Calculated properties

formula & space group & system & functional & remark & result \\
\hline
monoclinic HfO2 & P21/c & Mg on Hf's site, net spin 0 μB at charge 0 and 1 μB at charge -1 & DD-r2SCAN + one-dimensional multiphonon theory with HSE06 coupling & one charge is never the lowest (negative U); the carrier changes its orbital on the way; one vibration describes it poorly; the host also self-traps holes; other routes probably dominate; such values missed their lab check badly, and real capture can be far faster & direct multiphonon hole capture cross-section at 300 K, charge state -1 1.6e-21 cm² \\
HfZrO4 & Pc & Pt on Hf's site, net spin 1 μB at charge +1 and 0 μB at charge 0 & DD-r2SCAN + one-dimensional multiphonon theory with HSE06 coupling & the host also self-traps holes; from an extrapolated curve; such values missed their lab check badly, and real capture can be far faster & direct multiphonon hole capture cross-section at 300 K, charge state 0 3.3e-15 cm² \\